DFT results

* Al2(HPO3)3 [P63/m]: DFT (r2SCAN) field gradient Vzz (Al) 0.24 ×10²¹ V/m², field gradient's asymmetry (Al) 0.00, quadrupole coupling size (Al) 0.838 MHz, highest NQR line (Al) 0.251 MHz, field gradient Vzz (H) 1.79 ×10²¹ V/m², field gradient's asymmetry (H) 0.00